First-principles data

compound & symmetry & method & result \\
\hline
orthorhombic Cu2CdSnSe2S2 & Fmm2, #42 & DFT-r2SCAN & average distance d_avg from S to the 4 nearest atoms 2.406 Å \\
monoclinic La4SeS3At4 & Cm, #8 & r2SCAN+D3(BJ) & average distance d_avg from S to the 4 nearest atoms 2.863 Å; average distance d_avg from Se to the 4 nearest atoms 2.913 Å \\
monoclinic TlCu3S2 & C2/m, #12 & DFT-r2SCAN & average distance d_avg from S to the 4 nearest atoms 2.308 Å \\
monoclinic La4Se3SAt4 & Cm, #8 & r2SCAN+D3(BJ) & average distance d_avg from S to the 4 nearest atoms 2.893 Å; average distance d_avg from Se to the 4 nearest atoms 2.945 Å \\